Calculated properties

Calculations on skutterudite RhAs₃ (100) with r2SCAN+rVV10 yield a surface energy σ of 1.33 J m-2. With PBE, we obtain for the (10-11) surface of CsTi2S4 [R-3m] a surface energy σ of 0.24 J m-2.